Calculated properties

According to PBEsol+DMFT, SrCuFeB2 (space group I-4m2) has a long-time d-shell moment in the paramagnet (maximum over sites) of 0.353 μB, a max. d-shell μ_inst of 1.733 μB and a quasiparticle mass renormalization of 1.276.
At the GGA-PBEsol level, NiPd4Al5 (space group P4/mmm, no. 123) shows a B0 of 171 GPa.
According to SCAN, ordered WZr0.5Ti0.5N2 (space group P3m1, no. 156) has a density of states within about 0.2 eV of the Fermi energy of 0.461 states/eV per atom.
At the PET-OMat-S (machine-learned potential) level, CdY4Se7 (space group Cm) shows a VRH shear modulus G of 26.46 GPa, a Young's modulus (Voigt–Reuss–Hill average) of 69.25 GPa, a ν_VRH of 0.309, an isotropic aggregate VP of 4.190 km s⁻¹, a polycrystalline shear wave velocity of 2.205 km s⁻¹ and a Debye temperature derived from elastic moduli of 247.9 K.
According to HSE06, AgCu2Ga (space group P4/mmm, no. 123) (remark: doubtful: it relaxed to a cell whose proportions differ from the given one's by over 8%) has a B0 of 108 GPa.
At the HSE06 level, ε-tetramanganese nitride (remark: without LO-TO splitting) shows a highest-frequency Γ mode without LO–TO splitting of 554 cm-1.
At the r²SCAN level, Pd10MgZn (space group C2/m) (remark: without LO-TO splitting) shows a highest-frequency Γ mode without LO–TO splitting of 259 cm-1.
According to TASK, Pb3SnO6 (space group R-3, no. 148) has a calculated minimum direct band gap of 2.148 eV.
At the r²SCAN level, Cu3Au-type HfPt3 shows a unit cell dimension a of 4.007 Å, a crystallographic density Dx of 19.71 g/cm^3, a mean nearest-neighbour (NN) spacing of 2.833 Å, a minimum distance from Hf to its nearest neighbors of 2.833 Å and a longest Hf–X distance (X = first-shell neighbor) of 2.833 Å.
According to WC, TiIrGe (space group P-6m2, no. 187) (-1.5% [0001] uniaxial strain) has a density of states within about 0.2 eV of the Fermi energy of 0.635 states/eV per atom and a mean magnitude of the group velocity on the Fermi surface of 4.444 10⁵ m/s.
According to r²SCAN, LuAuO2 (space group P63/mmc, no. 194) (remark: without LO-TO splitting) has a highest-frequency Γ mode without LO–TO splitting of 692 cm-1.
According to PET-OMat-S (machine-learned potential), WAg2 (space group Immm, no. 71) (remark: without LO-TO splitting) has a highest-frequency Γ mode without LO–TO splitting of 165 cm-1.
At the r2SCAN+SOC level, TaTi2W3 (space group Amm2) shows a formation energy per atom of 0.0 eV per atom.
According to GGA-PBEsol, RbK2LaBr6 (space group R3, no. 146) (in the unit cell of RbK2LaI6) has a calculated electronic band gap of 4.0 eV.
According to LDA, KSrAs (space group F-43m) has a directionally averaged hole effective mass (harmonic mean) of 1.157 m_0, a VRH shear modulus G of 14.47 GPa, a Young's modulus (Voigt–Reuss–Hill average) of 37.34 GPa, an elastic stiffness coefficient c11 of 55.10 GPa and an elastic stiffness coefficient c12 of 16.91 GPa.
According to HSE06, Li3SbSe2S2 (space group Fmm2) has a max. Γ phonon freq. (computed cell) of 379.3 cm-1 and an enthalpy of mixing ΔH_mix from the I-42m end members Li3SbS4 and Li3SbSe4 of 3.436 meV atom⁻¹.